DFT results

When NaLiCdTiO4 [I-4] (ε_biax = +3% in the (001) plane, all other strains zero) is calculated with DFT-PBEsol, the strain-induced change in total energy is 10.96 meV per atom and the half-trace of the in-plane stress tensor (compression negative) is 4.110 GPa.
When berndtite (tin disulfide) [P-3m1] (ε_[11-20] = +2.4%, uniaxial) is calculated with rev-vdW-DF2, the strain-induced change in total energy is 4.110 meV per atom and the uniaxial stress σ (positive in tension) is 2.379 GPa.
We ran WC on BaHBrCl [Pm] ((001) biaxial strain, ε = +0.5%) and found that its strain-induced change in total energy is 0.390 meV per atom and its half-trace of the in-plane stress tensor (compression negative) is 0.103 GPa.
We ran mBEEF on B1 aluminum nitride ((001) biaxial strain, ε = -3.6%) and found that its strain-induced change in total energy is 40.13 meV per atom and its half-trace of the in-plane stress tensor (compression negative) is -23.26 GPa.
We ran DFT-PBEsol on rocksalt cadmium sulphide [Fm-3m] (uniaxially strained by +1% along [111], zero transverse strain) and found that its strain-induced change in total energy is 0.756 meV per atom and its uniaxial stress σ (positive in tension) is 1.276 GPa.
We ran r²SCAN+D4 on CaHOF [R3m] (+0.8% biaxial strain in the (0001) plane) and found that its strain-induced change in total energy is 0.701 meV per atom and its half-trace of the in-plane stress tensor (compression negative) is 1.030 GPa.
We ran PET-MAD-S 1.6 (machine-learned potential) on half-Heusler TaIrGe (ε_biax = +2% in the (110) plane, all other strains zero) and found that its strain-induced change in total energy is 18.77 meV per atom and its half-trace of the in-plane stress tensor (compression negative) is 8.010 GPa.
We ran PET-MAD-S 1.6 (machine-learned potential) on AlSiP [R3m] ((11-20) biaxial strain, ε = +0.75%) and found that its strain-induced change in total energy is 1.261 meV per atom and its half-trace of the in-plane stress tensor (compression negative) is 1.302 GPa.
When GaAlBAs3 [P3m1] ((0001) biaxial strain, ε = +3%) is calculated with DFT-PBEsol, the strain-induced change in total energy is 17.74 meV per atom and the half-trace of the in-plane stress tensor (compression negative) is 4.615 GPa.
We ran vdW-DF3-opt1 on K2AgSb [Cmcm] (-1.5% uniaxial strain along [100]) and found that its strain-induced change in total energy is 1.039 meV per atom and its uniaxial stress σ (positive in tension) is -0.627 GPa.
We ran PET-MAD-S 1.6 (machine-learned potential) on HfZr2Co3Zn3In3 [Imm2] ((001) biaxial strain, ε = +1%) and found that its strain-induced change in total energy is 1.450 meV per atom and its half-trace of the in-plane stress tensor (compression negative) is 1.445 GPa.
We ran rev-vdW-DF2 on Rb2PdF5 [P4/mmm] ((100) biaxial strain, ε = -1.2%) and found that its strain-induced change in total energy is 1.582 meV per atom and its half-trace of the in-plane stress tensor (compression negative) is -1.097 GPa.
When LuMoO4Cl [P-1] (+1% biaxial strain in the (001) plane) is calculated with DFT-PBEsol, the strain-induced change in total energy is 1.466 meV per atom and the half-trace of the in-plane stress tensor (compression negative) is 1.414 GPa.
We ran PET-OMAD-S+D3(BJ) (machine-learned potential) on ScSbSe3 [P2_1/m] (uniaxially strained by +2% along [100], zero transverse strain) and found that its strain-induced change in total energy is 2.437 meV per atom and its uniaxial stress σ (positive in tension) is 1.597 GPa.
When NaCuHgSnSe4 [I-4] ((110) biaxial strain, ε = +1.2%) is calculated with r²SCAN+rVV10, the strain-induced change in total energy is 1.928 meV per atom and the half-trace of the in-plane stress tensor (compression negative) is 0.953 GPa.
When Cs4AuCuAs2 [C2/m] (uniaxially strained by +1.5% along [100], zero transverse strain) is calculated with DFT-r2SCAN, the strain-induced change in total energy is 0.773 meV per atom and the uniaxial stress σ (positive in tension) is 0.448 GPa.
When NH4At [Imm2] ((001) biaxial strain, ε = +1%) is calculated with DFT-r2SCAN, the strain-induced change in total energy is 0.203 meV per atom and the half-trace of the in-plane stress tensor (compression negative) is 0.183 GPa.
When TiAu4 [I4/m] (+2.4% biaxial strain in the (110) plane) is calculated with AM05, the strain-induced change in total energy is 13.58 meV per atom and the half-trace of the in-plane stress tensor (compression negative) is 5.201 GPa.
When Sc2SbAsO6 [R3m] ((10-10) biaxial strain, ε = -0.8%) is calculated with DFT (LDA), the strain-induced change in total energy is 0.761 meV per atom and the half-trace of the in-plane stress tensor (compression negative) is -1.083 GPa.
When Cd2SnO4 [Pbam] (+2.4% biaxial strain in the (100) plane, other dimensions held) is calculated with MACE-MPA-0 (machine-learned potential), the strain-induced change in total energy is 13.15 meV per atom and the half-trace of the in-plane stress tensor (compression negative) is 6.270 GPa.
When tetragonal rutile tin dioxide (ε_[110] = +1.6%, uniaxial) is calculated with rigid-ion Morse (force field), the strain-induced change in total energy is 3.584 meV per atom and the uniaxial stress σ (positive in tension) is 5.884 GPa.
We ran PET-MAD-S 1.6 (machine-learned potential) on CdZn3S4 [Amm2] (+1.6% biaxial strain in the (001) plane) and found that its strain-induced change in total energy is 2.445 meV per atom and its half-trace of the in-plane stress tensor (compression negative) is 1.152 GPa.
When Rb2SCl6 [Fm-3m] (ε_[111] = -0.5%, uniaxial) is calculated with DFT-PBEsol, the strain-induced change in total energy is 0.101 meV per atom and the uniaxial stress σ (positive in tension) is -0.124 GPa.
When ordered Mg0.5Cd0.5S0.5Se0.5 [P3m1] (ε_biax = -1.5% in the (0001) plane, all other strains zero) is calculated with PET-OMAD-S (machine-learned potential), the strain-induced change in total energy is 4.327 meV per atom and the half-trace of the in-plane stress tensor (compression negative) is -1.889 GPa.
When NaH2N [P-42_1m] ((001) biaxial strain, ε = -0.5%) is calculated with r²SCAN+D3(BJ), the strain-induced change in total energy is 0.094 meV per atom and the half-trace of the in-plane stress tensor (compression negative) is -0.323 GPa.
When TiSi3C4 [Amm2] ((001) biaxial strain, ε = -1%) is calculated with mBEEF, the strain-induced change in total energy is 2.615 meV per atom and the half-trace of the in-plane stress tensor (compression negative) is -3.719 GPa.
We ran BEEF-vdW on anatase hafnia [I4_1/amd] (ε_[001] = -1%, uniaxial) and found that its strain-induced change in total energy is 0.682 meV per atom and its uniaxial stress σ (positive in tension) is -1.395 GPa.
When TiNi2 [Cmcm] (+2% uniaxial strain along [010]) is calculated with r²SCAN+rVV10, the strain-induced change in total energy is 2.355 meV per atom and the uniaxial stress σ (positive in tension) is 3.191 GPa.
When cubic cesium silver bismuth chloride ((001) biaxial strain, ε = -1.6%) is calculated with DFT (LDA), the strain-induced change in total energy is 4.520 meV per atom and the half-trace of the in-plane stress tensor (compression negative) is -1.362 GPa.
When chalcopyrite cadmium germanium phosphide ((001) biaxial strain, ε = +0.5%) is calculated with DFT-r2SCAN, the strain-induced change in total energy is 0.341 meV per atom and the half-trace of the in-plane stress tensor (compression negative) is 0.484 GPa.
We ran CHGNet 0.3.0 (machine-learned potential) on beryllium (Be) [P6_3/mmc] (+3.6% [0001]/[11-20] shear strain) and found that its strain-induced change in total energy is 0.805 meV per atom and its shear component of the stress tensor is 0.820 GPa.
When ordered In0.5Al0.5Sb [P-4m2] ((001) biaxial strain, ε = +0.8%) is calculated with DFT-r2SCAN, the strain-induced change in total energy is 0.936 meV per atom and the half-trace of the in-plane stress tensor (compression negative) is 0.580 GPa.